Simulation summary

According to r2SCAN+rVV10, a surface O atom (bonded to 3 Zn, and to Hf of the adsorbate; 1.7 Å below the adsorbate-free surface's top heavy atom) beside reacted HfCl4 (split into Cl3Hf (on F, O and Zn) and Cl (on Zn)) on fluorinated wurtzite ZnO(10-10), with 11.9 F per nm² (areal coverage of 0.75 per square nanometer) (remark: the surface is metastable, as it has a lower form; other products may be lower) has a shortest O–Zn bond of 1.90 Å, a d$_{max}$(O–Zn) of 2.28 Å and a substrate–adsorbate bond distance d(O–Hf) of 2.10 Å.